When substitutional Zr on the Si site in 4H-SiC (4H, Si(k) site, neutral charge state) is calculated with HSE06 (remark: from a small supercell, whose images affect the defect strongly), the minimum principal value of the onsite force-constant tensor Φ_ii of the zirconium atom is 22.5 eV/Å², the on-site IFC of Zr (intermediate axis) is 27.8 eV/Å² and the on-site force constant of Zr along the stiffest direction is 27.8 eV/Å².